With DFT-LDA, we obtain for single layer Sn<sub>2</sub>STe of SnS type (upper: Sn and S, lower: Sn and Te) (optimized after seeding polar displacements) (remark: not checked against measurements) a length of the armchair lattice vector of 4.441 Å, a zigzag-direction cell parameter of 4.212 Å, a vertical centre-to-centre distance between the highest and lowest atoms of 2.86 Å, a polar cation displacement along the armchair direction of 0.302 Å, a 2D in-plane polarisation of 254 pC/m and a step in the planar-averaged electrostatic potential, upper vacuum minus lower of 0.020 V.